Simulation summary

* H2O/2OH defect from one additional water molecule in amorphous In-Ga-Zn-O (cation composition 1:1:2), at a site beside a void where it rests at charge 0 as two hydroxyls, with O bonded to Zn at 2.06 Å, Zn at 2.08 Å, In at 2.18 Å, and O bonded to Ga at 1.90 Å, Zn at 2.07 Å: r2SCAN (remark: a learned potential made the glass; not checked against measurements, and a related check on crystals missed; one site in one model; includes a lasting rearrangement of the glass) ΔE(molecule → 2 OH) -0.68 eV